First-principles data

- orthorhombic Ti6AgBi [Amm2, no. 38]: r2SCAN closest Ti–Ti contact distance 2.75 angstrom, nearest-neighbour Ti–Ag distance 2.83 angstrom, nearest-neighbour Ti–Bi distance 2.89 angstrom
- monoclinic Ca2Cu3Ge2 [C2/m, no. 12]: r2SCAN closest Cu–Cu contact distance 2.45 angstrom, nearest-neighbour Cu–Ge distance 2.51 angstrom, nearest-neighbour Ca–Cu distance 2.91 angstrom
- orthorhombic MgAg4Zn8 [Pmm2, no. 25]: r2SCAN closest Zn–Zn contact distance 2.63 angstrom, nearest-neighbour Ag–Zn distance 2.71 angstrom, nearest-neighbour Mg–Zn distance 2.71 angstrom
- rhombohedral Sr2Mg6AgZn [R-3m, no. 166]: r2SCAN nearest-neighbour Mg–Zn distance 2.61 angstrom, nearest-neighbour Mg–Ag distance 2.69 angstrom, nearest-neighbour Sr–Mg distance 3.68 angstrom
- tetragonal EuFe2Si2 [I4/mmm, no. 139]: r2SCAN nearest-neighbour Fe–Si distance 2.38 angstrom, nearest-neighbour Eu–Si distance 3.07 angstrom
- orthorhombic ordered Ba0.5Ca2.5Ag [Immm, no. 71]: r2SCAN nearest-neighbour Ca–Ag distance 3.11 angstrom, nearest-neighbour Ba–Ag distance 4.06 angstrom
- trigonal Cs3Li2NpBr9 [P-3m1, no. 164]: r²SCAN+rVV10 nearest-neighbour Li–Br distance 2.47 angstrom, nearest-neighbour Np–Br distance 2.75 angstrom, nearest-neighbour Cs–Br distance 3.70 angstrom
- monoclinic C10H10Br2Cl4CuN2 [C2/c, no. 15]: r²SCAN+rVV10 nearest-neighbour N–H distance 1.05 angstrom, nearest-neighbour H–C distance 1.08 angstrom, nearest-neighbour N–C distance 1.34 angstrom, nearest-neighbour C–Br distance 1.87 angstrom, nearest-neighbour H–Cl distance 1.99 angstrom, nearest-neighbour Cu–Cl distance 2.24 angstrom
- monoclinic La18Ni12O41 [Cm, no. 8]: r²SCAN+U nearest-neighbour Ni–O distance 1.88 angstrom, nearest-neighbour La–O distance 2.33 angstrom
- Pu(PO4)F [Pnma]: r²SCAN+U nearest-neighbour P–O distance 1.51 angstrom, nearest-neighbour Pu–O distance 2.20 angstrom, nearest-neighbour Pu–F distance 2.27 angstrom
- rhombohedral V2Mn3CoGa2 [R3m, no. 160]: r2SCAN nearest-neighbour Co–Ga distance 2.50 angstrom, nearest-neighbour V–Mn distance 2.54 angstrom, nearest-neighbour Mn–Ga distance 2.57 angstrom, nearest-neighbour V–Co distance 2.57 angstrom
- cubic Zr32C31 [Pm-3m, no. 221]: r2SCAN nearest-neighbour Zr–C distance 2.27 angstrom
- hexagonal ScMnGe [P-62m, no. 189]: r2SCAN nearest-neighbour Mn–Ge distance 2.56 angstrom, nearest-neighbour Sc–Ge distance 2.81 angstrom
- monoclinic Ca12As5N2 [C2/m, no. 12]: r²SCAN+rVV10 nearest-neighbour Ca–N distance 2.42 angstrom, nearest-neighbour Ca–As distance 2.95 angstrom
- rhombohedral Co3Se8 [R-3, no. 148]: r2SCAN nearest-neighbour Co–Se distance 2.40 angstrom, closest Se–Se contact distance 2.40 angstrom
- orthorhombic La6PdZn5 [Cmmm, no. 65]: r2SCAN nearest-neighbour La–Zn distance 3.17 angstrom, nearest-neighbour La–Pd distance 3.19 angstrom
- triclinic C8H24Cu5N34 [P-1, no. 2]: r²SCAN+rVV10 nearest-neighbour N–H distance 1.02 angstrom, nearest-neighbour C–H distance 1.09 angstrom, closest N–N contact distance 1.14 angstrom, nearest-neighbour C–N distance 1.47 angstrom, nearest-neighbour Cu–N distance 1.94 angstrom
- monoclinic Cs5OBr2 [C2, no. 5]: r²SCAN+rVV10 nearest-neighbour Cs–O distance 2.75 angstrom, nearest-neighbour Cs–Br distance 3.58 angstrom
- tetragonal Y5Cu3 [P4/mmm, no. 123]: r2SCAN nearest-neighbour Y–Cu distance 2.97 angstrom
- tetragonal SrBeAsF [P4/nmm, no. 129]: r2SCAN nearest-neighbour Be–As distance 2.36 angstrom, nearest-neighbour Sr–F distance 2.45 angstrom
- monoclinic Cs3LaTb2Te6 [C2/m, no. 12]: r²SCAN+rVV10 nearest-neighbour Tb–Te distance 3.12 angstrom, nearest-neighbour La–Te distance 3.22 angstrom, nearest-neighbour Cs–Te distance 3.74 angstrom
- KSr2NpBr8 [P2/m]: r²SCAN+U nearest-neighbour Np–Br distance 2.89 angstrom, nearest-neighbour Sr–Br distance 3.00 angstrom, nearest-neighbour K–Br distance 3.16 angstrom
- monoclinic ZrPd6Pt2 [C2/m, no. 12]: r2SCAN closest Pd–Pd contact distance 2.76 angstrom, nearest-neighbour Pd–Pt distance 2.76 angstrom, nearest-neighbour Zr–Pd distance 2.76 angstrom
- monoclinic K3Sc2InTe6 [C2/m, no. 12]: r²SCAN+rVV10 nearest-neighbour Sc–Te distance 2.96 angstrom, nearest-neighbour In–Te distance 2.99 angstrom, nearest-neighbour K–Te distance 3.45 angstrom